We ran r2SCAN on Y3Mg3ZnAl2 (P-62m) and found that its L* value is 85, its redness (a*) is -4, its b* (CIELAB color) is 8 and its chroma in the CIE L*a*b* colour space is 9.
When Sm3NS3 (Pnma) is calculated with r2SCAN, the G-modulus is 34.8 GPa, the Young's modulus of elasticity is 88.9 GPa, the Poisson ratio (ν) is 0.28, the theoretical density is 5.96 g/cc, the hydrostatic bulk modulus is 64.1 GPa and the universal elastic anisotropy index is 0.34.
When Ca2Pt4CuGa3 (P-4m2) is calculated with r2SCAN, the 11 component of the elastic stiffness tensor in Voigt notation is 149 GPa, the 12 component of the elastic stiffness tensor in Voigt notation is 95.4 GPa, the 13 component of the elastic stiffness tensor in Voigt notation is 109 GPa, the 33 component of the elastic stiffness tensor in Voigt notation is 177 GPa, the 44 component of the elastic stiffness tensor in Voigt notation is 34.3 GPa and the 66 component of the elastic stiffness tensor in Voigt notation is 49.7 GPa.
We ran r2SCAN on SrIr2Sb2 (P21/m) and found that its zz component of the Sr electric-field-gradient tensor in its principal axis system is -2.39 ×10²¹ V/m², its EFG asymmetry parameter η at the Sr site is 0.98, its abs(C_Q) for Sr is 17.6 MHz and its highest NQR transition frequency for Sr is 2.70 MHz.
When SmBi3S6 (P21/m) is calculated with r2SCAN+rVV10, the volume per atom is 25.4 Å³ per atom.
We ran r2SCAN+SOC on Ca3Mg2Ni2As4 (P-3m1) and found that its m_L(Ni) with spins along the c direction is 0.031 μB and its orbital moment of Ni for a-axis magnetisation is 0.043 μB.
When Y6RhTe5 (C2/m) is calculated with r2SCAN+rVV10, the 46 component of the elastic stiffness tensor in Voigt notation is 10.7 GPa.
We ran HSE06 on RhIrSb6 (C2/m) and found that its calculated E_g is 0.22 eV.
We ran r2SCAN on LaAgO2 (P63/mmc) and found that its mean Bader atomic volume of silver is 27.8 Å³, its mean Bader atomic volume of lanthanum is 19.5 Å³ and its mean Bader atomic volume of oxygen is 15.2 Å³.
When Zr3Tc (Immm) is calculated with r2SCAN, the zz component of the Tc electric-field-gradient tensor in its principal axis system is 7.93 ×10²¹ V/m², the EFG asymmetry parameter η at the Tc site is 0.12, the abs(C_Q) for Tc is 24.7 MHz and the highest NQR transition frequency for Tc is 4.12 MHz.
When CaY2O4 (Fd-3m) is calculated with r2SCAN, the occupation n_4d per Y atom is 1.2, the occupied Y 4d band center relative to the valence band maximum is -1.67 eV, the occupation n_2p per O atom is 5.1 and the occupied O 2p band center relative to the valence band maximum is -1.14 eV.
When the 197Au Mössbauer spectrum of AuInGa (F-43m) is calculated with r2SCAN, the Mössbauer quadrupole splitting of gold is 0.00 mm/s.
When cubic K2SiH6 (Fm-3m) is calculated with r2SCAN shifted to the HSE06 gap, the refractive index in the long-wavelength limit is 1.69, the ε_∞ is 2.85, the refractive index at 589 nm is 1.72, the Abbe number (ν_d) is 30, the optical absorption edge at 1 μm⁻¹ (direct transitions only) is 4.46 eV and the calculated absorption edge offset above E_g is 1.35 eV.
When B2 LuZn is calculated with r2SCAN, the N(E_F) is 0.63 per eV per atom.
We ran r2SCAN on Y8GeSe4S3 (R-3m) and found that its N(E_F) is 0.40 per eV per atom.
We ran r2SCAN on NiAuBi (F-43m) and found that its B_0 is 107 GPa.
We ran r2SCAN on Fe4Ni15Rh (P4/mmm) and found that its N(E_F) is 0.77 per eV per atom.
We ran r2SCAN+rVV10 on C7H13ClOPdS (P-1) and found that its 11 component of the elastic stiffness tensor in Voigt notation is 22.9 GPa, its 12 component of the elastic stiffness tensor in Voigt notation is 6.3 GPa, its 13 component of the elastic stiffness tensor in Voigt notation is 10.9 GPa, its 22 component of the elastic stiffness tensor in Voigt notation is 26.6 GPa, its 23 component of the elastic stiffness tensor in Voigt notation is 9.9 GPa and its 33 component of the elastic stiffness tensor in Voigt notation is 26.2 GPa.
When AgB4O6F (C2) is calculated with r2SCAN, the hole DOS mass m_dh is 18 m₀, the effective valence band density of states (300 K) is 1.9e+21 per cm³ and the energy spacing of the two uppermost valence bands is 0.00 eV.
We ran r2SCAN on Pd2Pt3Al2 (C2/m) and found that its interband ε_2 averaged over 800–2500 nm is 38.
We ran r2SCAN on Ti2CuB2 (Cmmm) and found that its resistivity–mean free path product along the worst axis is 19.4 ×10⁻¹⁶ Ω m².
When YCoAl11 (C2/m) is calculated with r2SCAN (remark: metallic, and in good metals electrons carry most of the heat), the ratio of bulk to shear moduli (K/G) is 2.24, the longitudinal wave velocity is 6.67 km/s, the shear wave velocity is 3.53 km/s, the average elastic wave velocity v_m is 3.95 km/s, the Debye temperature is 464 K and the minimal lattice thermal conductivity (k_min) is 1.2 W m⁻¹ K⁻¹.
We ran r2SCAN+U on VSiO(PO4)2 (P4/ncc) and found that its total magnetic moment per atom is 0.00 μ_B/atom.
When AgInGa6 (Pmm2) is calculated with r2SCAN, the absorptive part of the interband relative permittivity at 3 eV is 11 and the absorptive part of the interband relative permittivity at 5 eV is 2.2.